Computed values

## argyrodite Ag8GeS6
vdW-DF2 results
remark: it relaxed far from the starting structure
calculated minimum vertical gap between the valence and conduction bands: 0.43 eV
observed: band gap 1.39 eV (single crystal, photocurrent quantum yield spectra)

## trogtalite (cobalt diselenide)
B3LYP results
calculated minimum vertical gap between the valence and conduction bands: 1.37 eV

## RbBa2P5O15 [Pc], on the r2SCAN structure
an optimally tuned hybrid with spin-orbit coupling results
calculated minimum vertical gap between the valence and conduction bands: 9.35 eV

## cesium arsenide (Cs3As) [P63cm, hexagonal], structure from r2SCAN with the rVV10 vdW correction
LC-ωPBE results
calculated minimum vertical gap between the valence and conduction bands: 4.78 eV